Calculations on a copper-for-hafnium substitution in monoclinic HfO2 (#14) (q = -2, S = 1/2, approximately C1 symmetry) with PBEsol on HSE06 geometries yield a summed spin population Σρ(Cu) of 0.60 electrons, a summed spin population Σρ(Hf) of 0.02 electrons and a summed spin population Σρ(O) of 0.38 electrons.

Calculations on N on O's site next to interstitial Cu in alpha-quartz SiO2 (P3221) (charge +1, spin 1/2, about C1 symmetry) with DD-PBE0 on HSE06 geometries yield a summed spin population Σρ(Cu) of 0.80 electrons, a summed spin population Σρ(N) of 0.11 electrons, a summed spin population Σρ(O) of 0.09 electrons and a summed spin population Σρ(Si) of 0.01 electrons.